DFT results

Within r2SCAN, Au2AgInSn4 (P2/m) is found to have a DOS within ~0.2 eV of EF of 0.416 states/eV per atom.
Within r2SCAN, AgGaSeTe (P4mm) is found to have a DOS within ~0.2 eV of EF of 0.377 states/eV per atom and a mean Fermi speed of 6.899 10⁵ m/s.
Within LAK, TiMoN2 (R-3m) is found to have a DOS within ~0.2 eV of EF of 0.484 states/eV per atom and a mean Fermi speed of 5.525 10⁵ m/s.
WNi (P4/mmm) was studied in PBEsol, where its DOS within ~0.2 eV of EF equals 0.906 states/eV per atom, its mean Fermi speed equals 3.986 10⁵ m/s, its shear modulus (VRH average) equals 116.0 GPa, its Young's modulus (Voigt–Reuss–Hill average) equals 306.4 GPa, its C11 equals 524.6 GPa and its C12 equals 139.4 GPa.
TaZrCN (R3m) (at the lattice parameters of TaNbCN) was studied in PBEsol, where its DOS within ~0.2 eV of EF equals 0.279 states/eV per atom, its mean Fermi speed equals 8.121 10⁵ m/s, its orientationally averaged unscreened plasma frequency equals 7.096 eV, its bare in-plane plasma frequency ωp,ab equals 7.594 eV, its ħω_p,c equals 5.976 eV and its orientation-averaged ρλ product equals 8.870 10⁻¹⁶ Ω m².
Within revPBE, BaAg4PSb (R3m) (remark: doubtful: the average over energy may be far from the value at the Fermi level itself, and can even change the other way) is found to have a DOS within ~0.2 eV of EF of 0.163 states/eV per atom.
AgCd2FeTe4 (Cm) (under biaxial strain of +3% in the (001) plane, other dimensions fixed) was studied in PBE, where its DOS within ~0.2 eV of EF equals 0.563 states/eV per atom, its spin polarization near the Fermi level equals -29.82 %, its largest single-site spin moment (m_max) equals 3.319 μ_B and its avg. in-plane stress (+ = tension) equals 2.161 GPa.
HfNbC2 (R-3m) was studied in LDA, where its DOS within ~0.2 eV of EF equals 0.322 states/eV per atom and its mean Fermi speed equals 6.293 10⁵ m/s.